Calculated properties

## ScMn2Si2 (space group I4/mmm)
r²SCAN results
magnetic moment per atom: 0.00 μ_B/atom

## AcCoO₅Pa (space group C2/c)
r2SCAN+U results
magnetic moment per atom: 0.00 μ_B/atom

## Na2Mn2PdO6 (space group C2/m)
r2SCAN+U results
magnetic moment per atom: 0.00 μ_B/atom

## C10H10BCl3CuF4N2S2 (space group P-1)
r2SCAN+rVV10 results
magnetic moment per atom: 0.00 μ_B/atom